First-principles data

Task: estimate the HSE06+D3 result for monoclinic InGaTe3 [Cc, no. 9].
Answer: calculated VBM–CBM gap 1.3 eV

Q: What does r²SCAN give for a neutral Mo vacancy in ScMoO4 [Pbcn]?
A: The vacancy-induced change in total magnetic moment is 6 μ_B.

Q: What does r²SCAN give for the (312) face of cubic Nb6PdPt [Pm-3, no. 200]?
A: The workfunction is 3.9 eV.

Q: What does r2SCAN+rVV10 give for the (201) face of orthorhombic HfZr2Rh3 [Cmcm, no. 63]?
A: The workfunction is 4.0 eV.

Task: estimate the r2SCAN+rVV10 result for BaAs2Se4 [P21/c].
Answer: atomic volume 28 A^3/atom

Q: What does HSE give for triclinic Ag24CoP24S23 [P1, no. 1]?
A: The calculated VBM–CBM gap is 0.6 eV.

Task: estimate the r²SCAN result for triclinic Ag16Ga8Al8OSe31 [P1, no. 1].
Answer: ρ_calc 5.31 g/cm3, ΔE vs. competing phases 35 meV atom⁻¹ and cohesive energy 3.45 eV/atom

Task: estimate the r²SCAN result for the (110) surface of DyTl [Pm-3m].
Answer: workfunction 3.7 eV

Q: What does HSE give for CaFe2O4-type CaGa2O4?
A: The calculated minimum vertical gap between the valence and conduction bands is 5.13 eV and the calculated E_gap with SO coupling is 5.04 eV.

Task: estimate the r²SCAN result for tetragonal ScMgMo [P4/nmm, no. 129].
Answer: shear modulus G 47 GPa and Young's modulus 117 GPa

Task: estimate the r2SCAN+rVV10 result for SrHf(BO3)2 [R-3].
Answer: splitting between the lowest and next conduction bands at the conduction band minimum 0.60 eV, smallest energy separation to the next band among states near the valence band maximum 0.29 eV, hole effective mass in the lightest direction 1.72 m₀, highest hole effective mass in any crystal direction 3.93 m₀, energy separation between the VBM and the opposite-spin valence band edge 0.00 eV and energy separation to the next band at the valence band maximum 0.52 eV

Task: estimate the r²SCAN result for the (10-10) face of nine-layer rhombohedral BaRuO3.
Answer: surface energy σ 1.0 J m⁻²